DFT results

When tetragonal NbSTa₇Zr (P4/nmm) is calculated with DFT (PBE), the density is 13.31 g cm⁻³, the energy above the convex hull of competing phases is 52 meV atom⁻¹, the cohesive energy is 7.60 eV per atom and the Fermi-level density of states is 1.16 per eV per atom.
When Ta3FeC3 (P4/nmm) is calculated with r2SCAN meta-GGA, the formation energy is -0.58 eV per atom.
When orthorhombic barium cerate (Imma) is calculated with r2SCAN meta-GGA, the density is 6.30 g cm⁻³, the energy above the convex hull of competing phases is -38 meV atom⁻¹ and the cohesive energy is 6.33 eV per atom. As measured, BaCeO3 (tetragonal perovskite) has a density of 6.363 g/cm³ (theoretical density).
When monoclinic Eu₂GaO₆Ta (P2₁/c) is calculated with DFT (PBE), the formation energy is -2.71 eV per atom.
We ran harmonic phonons (r2SCAN+U+rVV10, with PBE+U+D3's Born charges) on trigonal manganese selenite (P3̄1m) and found that its softest zone-centre optic mode frequency (r²SCAN+U, negative when imaginary) is 107 cm-1, its ω_max(Γ) (r2SCAN+U, no LO-TO splitting) is 802 cm-1, its wavenumber of the softest cell-doubling mode from r²SCAN+U (negative when imaginary) is -12 cm-1 and its phonon ω_max (r2SCAN+U) is 803 cm-1.
When rhombohedral Fe₂NiO₆Ti (R3) (element: Fe) is calculated with PBEsol+U+V, the mean Hubbard parameter U from linear-response calculations is 6.02 eV, the mean linear-response V (metal–ligand) is 1.01 eV and the d character of the VBM (PBEsol+U+V) is 15 %.
When tetragonal B₂BeO₄ (I4̄2d) is calculated with r2SCAN meta-GGA, the bulk elastic modulus is 291 GPa.
We ran HSE06 hybrid DFT on K2CrO3 (Cmcm) and found that its calculated band-gap energy is 3.14 eV.
We ran DFT (PBE) on rhombohedral Be₁₅Cu₂Sc₂ (R3̄m) and found that its calculated band-gap energy is 0.00 eV.
When CsMn(CN)3 (Fm-3m) is calculated with r2SCAN meta-GGA, the calculated Eg (direct) is 0.49 eV.
We ran r2SCAN meta-GGA on Li4CaO3 (R-3m) and found that its bulk elastic modulus is 94 GPa.
When tetragonal BrCl₄Rb (I4/mcm) is calculated with DFT (PBE), the calculated Eg (direct) is 2.21 eV.